Se (Pm-3m): calculated and measured properties

Lattice constant a: calculated: r2SCAN 2.814 Å; PBE 2.828 Å | experiment: 2.97 Å (α'-Se cubic)